Simulation summary

Formula, Case, Method, d_min(Al_ads-Ni_surf) [Å]
AlMe2Cl adsorbed on bare NiAl(110), "coverage 1.08 per nm², intact", vdW-DF2, 2.63